Calculated properties

Calculations on P on Si's site with added H near the interface of HfO2/SiO2 on Si(001) (interface 1 (SiO$_{2}$ on the upper Si(001) face), 2.1 Å into the Si) with HSE06 (remark: one site in one model; includes a wider rearrangement of the stack; not checked against measurements) yield an energy gained on binding H from an interstitial site 6.5 Å deep in the Si (positive if bound), with E$_{F}$ at the Si valence-band maximum of 0.94 eV, an energy required to move the bound H to an interstitial site 6.5 Å into the Si when the Fermi level lies at mid-gap of Si of 2.07 eV and a binding energy relative to interstitial H at a depth of 6.5 Å in the Si (positive if bound) with the Fermi level at the Si conduction band minimum of 2.04 eV.